With r2SCAN, we obtain for a defect pair of Al at the Si position and a Li interstitial in α-quartz SiO₂ (P3₂21, no. 154) (charge 0, C2 symmetry, atom: the defect's Al, with 4 O and 1 Li as neighbours) a single-atom spring constant k_max along the stiffest direction with all other atoms clamped of 39.1 eV/Å², an on-site force constant along the intermediate principal axis (all other atoms fixed) of 33.4 eV/Å² and a smallest eigenvalue of the on-site force-constant matrix with all other atoms held fixed of 21.9 eV/Å².

With r2SCAN, we obtain for Si on Hf's site next to Ti on Hf's site in monoclinic HfO2 (P21/c) (charge 0, C1 symmetry, atom: the defect's Si, with 4 O as neighbours) a single-atom spring constant k_max along the stiffest direction with all other atoms clamped of 40.1 eV/Å², an on-site force constant along the intermediate principal axis (all other atoms fixed) of 37.7 eV/Å² and a smallest eigenvalue of the on-site force-constant matrix with all other atoms held fixed of 25.7 eV/Å².